bixbyite In2O3 (Ia-3), osmium on the indium site (OsIn), charge +1, spin 1, on the In site with 6 O at a mean 2.18 Å, about Ci symmetry, nucleus: In with 6 O at 2.11 to 2.22 Å, 3.83 Å from the atom with the most spin, mean of 2 alike by r2SCAN on HSE06 geometries → e²Qq/h of ¹¹⁵In -134 MHz, ∫(ρ↑ − ρ↓) dV over the atom's Voronoi cell 0.004 electrons